First-principles data

formula & space group & theory & result \\
\hline
magnesium gold antimonide (MgAu$_2$Sb) & P4/mmm & r2SCAN & per-atom electron population of the occupied Au(5d) states 9.8; gold 5d band centre (filled states only, Fermi level at zero) -4.79 eV; per-atom electron population of the occupied Sb(5s) states 1.9; antimony 5s band centre (filled states only, Fermi level at zero) -9.40 eV; per-atom electron population of the occupied Sb(5p) states 3.8; antimony 5p band centre (filled states only, Fermi level at zero) -3.62 eV \\
Mg3RuPd2Ga3 & P-62m & r2SCAN & per-atom electron population of the occupied Ga(4p) states 2.5; gallium 4p band centre (filled states only, Fermi level at zero) -3.11 eV \\